When La2GaSi2 (space group #127) is calculated with HSE06, the B0 is 61 GPa.
When Mg3Hf4Zr2 (space group #2) is calculated with r2SCAN, the B0 is 78 GPa.
We ran PBEsol on YLuNbAsO8 (space group #119) and found that its B0 is 138 GPa.
We ran PBEsol on TiNbP2 (space group #160) and found that its B0 is 169 GPa.
We ran PBEsol on YMgB4 (space group #191) (1 + 1 superlattice) and found that its B0 is 151 GPa.
We ran PET-OMAD-S+D3(BJ) (machine-learned potential) on NaPt2Te3 (space group #166) (remark: doubtful: it relaxed to a cell whose proportions differ from the given one's by over 8%) and found that its B0 is 50 GPa.
We ran PBEsol on RbAgTe (space group #194) and found that its B0 is 27 GPa.
When Li6SbAs (space group #164) (2 + 2 superlattice) is calculated with PET-OMAD-S (machine-learned potential), the B0 is 31 GPa.